Q: What does LAK on r2SCAN geometries give for an In atom (neighbours O at 2.01, 2.09, 2.09, 2.41 and 2.41 Å; nearest metal In at 3.14 Å; 2.48 Å from the defect) at an O vacancy (charge +2; the missing O was bonded to 2 In, 1 Ga and 1 Zn; nearest metals Zn at 1.9 Å, In at 2.3 Å, In at 2.5 Å, Ga at 2.5 Å and Ga at 3.6 Å) in amorphous In-Ga-Zn-O (In:Ga:Zn = 10:1:1) (remark: such values missed their lab check, which had only other elements; a learned potential made the glass)?
A: The C_Q(¹¹⁵In) is -382 MHz and the electric-field-gradient (EFG) asymmetry η is 0.61.

Task: estimate the ωB97M-V/C-PCM//B3LYP-D4 result for the cleavage of the In–Sb bond by H3PO4 in water for the In(OH)2(H2O)-SbH2 cluster model of InSb (microsolvated by 3 extra waters, 1 mol/L etchant, metal binds the entering ligand first) (remark: this method missed its lab check; includes the metal's uptake of water; the metal may hold too few waters).
Answer: G(product complex) − G(separated reactants) at 25 °C 24.4 kJ/mol

Task: estimate the RPBE result for the CsCl-type RuSi(110) / 4 atomic planes of hcp Ru(0001) / CsCl-type RuSi(110) junction (ordered bottom → top, 8:15:8 lateral supercell, strained ≤1.1%, close-packed directions in parallel) (remark: the same calculation in r2SCAN missed its lab check; an idealized interface).
Answer: interfacial work of adhesion between Ru and the overlying RuSi 3.37 J/m2

Q: What does r2SCAN+rVV10 give for the reaction B-N + NH3 → B-NH2 + H-N of one molecule with one B-N bond in sp²-bonded amorphous BN (a single typical 1.5 Å bond between the attacked B (bound to 3 N) and the leaving N (bound to 3 B, angles to the bond 114° and 115°)) (remark: the glass is a bond-switching model; the highest of 2 saddles)?
A: The ZPE correction to the TS energy (relative to the gas-phase molecule and the empty glass) is 0.06 eV.

Task: estimate the transition-state theory on optB88-vdW//r2SCAN+rVV10 result for tricarbonyl(trimethylenemethane)ruthenium adsorbed on a full inhibitor layer of 1-octanethiol (bound by OctSH → C8H17S* + ½ H2; 6.1 per nm²), less one molecule per cell, on Cu (111), bare (10 Pa gas pressure, 1.48 nm² cell) (remark: not checked against measurements; with estimated vibrations).
Answer: log10(θ) at adsorption-desorption equilibrium for the intact molecule, 250 °C, reactions ignored -6.9

Q: What does transition-state theory on rev-vdW-DF2//r2SCAN+rVV10 give for the reaction Ru(PhEt)(Et-chd) → Ru(PhEt)* + Et-chd (Ru(PhEt)(Et-chd) = (1-ethyl-1,4-cyclohexadiene)(ethylbenzene)ruthenium) at a full inhibitor layer of acetic acid (bound by AcOH + NH2* → C2H3O2* + NH3; 4.3 per nm²), less one molecule per cell, on amorphous Si3N4 with surface densities of 4.3 NH2 and 4.3 NH per nm² (10 Pa gas pressure, 1.16 nm² cell) (remark: not checked against measurements; crowded by its periodic images; from a constrained structure, not a true saddle; its edge-sharing tetrahedra may be unusually reactive; one patch of a glass that a learned potential made; the separated products may be too high; the slab has a lower form; with estimated vibrations)?
A: The log10 of the net turnover frequency in s⁻¹ at 150 °C, neglecting competing reactions is -19.1, the log10 of the net turnover frequency in s⁻¹ at 250 °C, neglecting competing reactions is -14.5 and the log10 of the net turnover frequency in s⁻¹ at 350 °C, neglecting competing reactions is -11.3.

Task: estimate the spin-polarized r2SCAN+rVV10 on geometries relaxed without spin result for a shorted capacitor of polar (Pca21) Hf0.5Zr0.5O2 (001) between Ti-ended TiN(111) electrodes (8 cation planes thick, ordered alloy, rock-salt TiN strained to fit the film, abrupt single-domain model, polarization counted from cubic fluorite, with 1 O added for each outermost cation at its top interface, polarized toward the top interface) (remark: not checked against measurements; the reference film became distorted at an interface; includes any change in the interface's reconstruction).
Answer: relative formation energy ΔEf (stoichiometric interface as zero, O2 reservoir at 0 K, uncorrected) -5.38 eV per O added

Task: estimate the LDA result for oxygen-deficient brookite TiO2 with 1 O vacancy and 2 Ti-site Bi per 16 f.u. (lowest-energy config. found, stress σ = 0) (remark: the same calculation in r2SCAN+rVV10 missed its lab check; the rutile cell can't hold a distortion that may lower it; these methods wrongly put other TiO2 phases below rutile; the brookite cell's phonons weren't tested).
Answer: energy relative to rutile -58.7 meV per formula unit

Task: estimate the r2SCAN on HSE06 geometries result for a nitrogen atom occupying an oxygen lattice site adjacent to hydrogen at an interstitial site in anatase TiO2 (charge +1, spin 1/2, about Cs symmetry, nucleus: O with 3 Ti at 1.92 to 1.99 Å, 2.61 Å from the atom with the most spin, mean of 2 alike) (remark: this charge is never the stable one).
Answer: CQ(¹⁷O) -1.05 MHz and ∫(ρ↑ − ρ↓) dV over the atom's Voronoi cell 0.010 electrons

Q: What does rev-vdW-DF2 give for W(110) with adsorbed WO(C2H4)Cl3 (remark: a bond is so stretched that an adsorbate may be little more than its pieces; some starts fell apart, so it may be short-lived)?
A: The q_ads (Bader) is -2.41 e, the ΔΦ (after minus before adsorption) at one adsorbate per 1.14 nm² is -0.11 eV and the upper end of the adsorbate's harmonic vibrational spectrum is 2983 cm-1.

Q: What does r²SCAN give for an O atom (bonded to 1 Ga and 2 Zn; 3.80 Å from the defect) at interstitial H (charge -1; as H on metal; nearest metals Ga at 1.6 Å, Zn at 2.4 Å, Zn at 2.4 Å, Zn at 2.8 Å and In at 3.0 Å) in InGaZnO4 in a low-density amorphous state at 5.24 g/cm³ (remark: such values missed their lab check; a learned potential made the glass; usually not the lowest form at this charge)?
A: The electric quadrupole coupling constant C_Q of the O-17 nucleus is 4.48 MHz and the electric-field-gradient (EFG) asymmetry η is 0.43.

Q: What does rev-vdW-DF2 give for Mo(NH2)(HI)I2 adsorbed on the Mo/N-terminated (001) surface of β-Mo2N (remark: this method missed its lab check; close to its periodic image, so may depend on the cell's size; some starts fell apart, so it may be short-lived)?
A: The ΔE_form (ref. Mo(s), HI(g), NH3(g), H2(g)) is -5.03 eV.

Q: What does scalar-relativistic Hartree-Fock give for a neutral Al atom interacting with a neutral Fe atom in vacuum (lowest state identified, spin-unrestricted SCF) (remark: unlike r2SCAN's)?
A: The net number of unpaired spins at a separation of 0.9 Å is 3, the net number of unpaired spins at a separation of 1 Å is 3, the net number of unpaired spins at a separation of 1.1 Å is 5, the net number of unpaired spins at a separation of 1.2 Å is 5, the net number of unpaired spins at a separation of 1.3 Å is 5 and the net number of unpaired spins at a separation of 1.4 Å is 5.

Task: estimate the B2GP-PLYP-D3(BJ)//ωB97X-D3(BJ) result for the gas-phase dissociative ionization e⁻ + In(CH2Ph)Cl2 → In(CH2Ph)Cl + Cl⁺ + 2 e⁻ (remark: not checked against measurements).
Answer: thermodynamic threshold (T = 0 K) 16.61 eV

Task: estimate the r2SCAN+rVV10 result for Hf substituting for Zr at the 180° domain wall on (100) in ferroelectric orthorhombic (Pca2_1) Hf0.5Zr0.5O2 (same tetragonal pattern in both domains, no polar-layer offset, cation species alternating by plane along [001], defect charge 0, site (0.5, 0, 0.5) of the nonpolar parent cell, wall area per defect 51 Å²) (remark: not checked against measurements).
Answer: absolute difference in defect energy between the two domains 0.001 eV

Q: What does ωB97M-V//ωB97X-D3(BJ) give for the gas-phase dissociation ICN⁻ → CI⁻ + N (parent molecule: cyanogen iodide) (remark: not checked against measurements)?
A: The D(0 K) is 8.29 eV.

Task: estimate the a mean-field microkinetic model on r2SCAN+rVV10//rev-vdW-DF2 (worse than guessing on published processes) result for thermal ALD of CoSi2 on Si-terminated CoSi2(111) using Co(acac)3 followed by SiHCl3 and then H2 (doses: 10 Pa for 2 s then 100 Pa for 10 s then 100 Pa for 10 s, with 5 s purges, acac: acetylacetonate) (remark: this model missed its lab check; growth from the precursor alone may be false; the model has no sink for the precursor's carbon, so any that stays limits growth; no growth of CoSi2, with solid SiO2 favoured; that may be false, as this functional puts deposition too far uphill).
Answer: net areal density of Co atoms added per cycle at 100 °C 0.00 atoms/nm², net areal density of Si atoms added per cycle at 100 °C 0.00 atoms/nm², net areal density of Co atoms added per cycle at 300 °C 0.094 atoms/nm² and net areal density of Si atoms added per cycle at 300 °C 0.10 atoms/nm²

Task: estimate the transition-state theory on HSE06-D3(BJ)//r2SCAN+rVV10 result for H2 adsorbed on amorphous SiO2 with 4.1 OH per nm², carrying the product of O-H* + Mo(C6H6)2 → O-Mo(C6H6)(C6H6·H)* (lateral cell area: 1.45 nm²) (remark: not checked against measurements; one patch of a glass that a learned potential made; the precursor's own reaction is doubtful; the slab has a lower form).
Answer: decadic logarithm of the molecular desorption rate constant in s⁻¹ at 350 °C 13.1 and decadic logarithm of the molecular desorption rate constant in s⁻¹ at 450 °C 13.1

Q: What does PBEsol on HSE06 geometries give for a vacancy on the oxygen sublattice adjacent to hydrogen at an interstitial site in HfZrO4 (Pc, monoclinic) (polar o-phase, (001) planes stacked Hf/Zr/Hf/Zr, q = -2, spin state S = 1/2, O site with a first shell of 1 Hf + 2 Zr at d_avg = 2.11 Å, local symmetry ~C1)?
A: The total spin population on the H atoms is 0.11 electrons, the total spin population on the Hf atoms is 0.04 electrons, the total spin population on the O atoms is 0.23 electrons and the total spin population on the Zr atoms is 0.63 electrons.

Task: estimate the HSE result for polar o-ZrO2 co-doped with cation-site La (6.25%) and anion-site F (3.12%) (σ = 0, Zr30La2O62F2 SQS (one configuration), monodomain, direction 1 = longest axis, direction 3 = +P defined from the fluorite structure) (remark: not checked against measurements).
Answer: piezoelectric strain constant d33 -1.8 pm/V, piezoelectric strain constant d31 -5.8 pm/V, piezoelectric strain constant d32 -1.7 pm/V, piezoelectric strain constant d15 -5.3 pm/V, piezoelectric strain constant d24 8.4 pm/V and clamped-film piezoelectric coefficient d33,f along c -3.81 pm/V

Task: estimate the scalar-relativistic r2SCAN result for a neutral Ga atom interacting with a neutral I atom in vacuum (lowest-energy state found, classical scattering from the repulsive branch, I incident on Ga at rest, as a function of laboratory energy) (remark: not checked against measurements).
Answer: nuclear contribution to the stopping cross section at 282 eV 603 eV Å², nuclear contribution to the stopping cross section at 846 eV 1140 eV Å², nuclear contribution to the stopping cross section at 2820 eV 2140 eV Å² and nuclear contribution to the stopping cross section at 8460 eV 3350 eV Å²

Task: estimate the rev-vdW-DF2//r2SCAN+rVV10 result for the etch step *TaCl3 + *Cl → TaCl4(g) (the Ta is an adatom, and takes Cl from the terrace) on (110) surface of tantalum carrying 4.9 Cl per nm² on the terrace (lateral cell area of 1.23 nm²) (remark: not checked against measurements; a higher saddle may lie on the way).
Answer: activation energy Ea 0.42 eV

Q: What does one-shot HSE06 on r2SCAN+rVV10 orbitals and geometries give for a freestanding HfO2 membrane with (001) faces and 6 cation layers, derived from the polar oIII polymorph (Pca2_1) ([001] polar axis, oxygen replaced with nitrogen on the positive face and with fluorine on the negative, 1 per face per 26 Å² cell) (remark: not checked against measurements; the k-mesh can miss a band edge)?
A: The electron affinity E_vac − EC (bulk EC, surface with positive bound polarization charge) is 1.91 eV and the depth of the bulk conduction band minimum below the vacuum level of the negative polar face is 2.24 eV.

Q: What does ωB97M-V/SMD//B3LYP-D4 give for the third transition state in the aqueous cleavage of the P-O bond of PH(O)(OCH2CH3)-OCH2CH3 by acid hydrolysis with H3O⁺ (3 further explicit waters, etchant at 1 mol/L, associative path; at this point: P-O breaks and H transfer)?
A: The bond order (Wiberg) of the P–O linkage to the departing fragment is 0.44, the IAO net charge q(P) of the central atom is 1.94 e and the IAO partial charge of the leaving oxygen atom is -0.64 e.